Computed values

anti-Th3P4-type La₄Sb₃, neutral vacancy on the antimony sublattice (VSb), 28-atom cell by r2SCAN -> density of electronic states g(E) within roughly 0.4 eV on either side of the Fermi level 0.991 states/eV per atom
RbAu4In6 [P-6m2], neutral Au-on-In antisite (11-fold site), 33-atom cell by optB88-vdW (remark: doubtful) -> density of electronic states g(E) within roughly 0.4 eV on either side of the Fermi level 0.323 states/eV per atom
Ti3Ta3Al2C4 [P3m1], neutral C vacancy (site 2 of 4), 48-atom cell by r2SCAN -> density of electronic states g(E) within roughly 0.4 eV on either side of the Fermi level 0.388 states/eV per atom
Nb₂CS₂, nitrogen substituting for carbon (NC) in a sheet, 25% N by LDA -> density of electronic states g(E) within roughly 0.4 eV on either side of the Fermi level 0.262 states/eV per atom
TaTiN2 [P-6] by PBE -> density of electronic states g(E) within roughly 0.4 eV on either side of the Fermi level 0.354 states/eV per atom
ordered Sn₀.₂₅Si₀.₂₅Ge₀.₅ [P3m1], arsenic substituting for germanium (AsGe) (next to 1 Ge and 3 Sn), under +2% of biaxial strain in the (0001) plane, 5.56% As by LDA -> density of electronic states g(E) within roughly 0.4 eV on either side of the Fermi level 0.152 states/eV per atom
C15 SrPt₂, neutral vacancy on the strontium sublattice (VSr), 24-atom cell by PBE -> density of electronic states g(E) within roughly 0.4 eV on either side of the Fermi level 0.515 states/eV per atom
Ti₃AlC₂ [P6₃/mmc] by r2SCAN+rVV10 -> density of electronic states g(E) within roughly 0.4 eV on either side of the Fermi level 0.295 states/eV per atom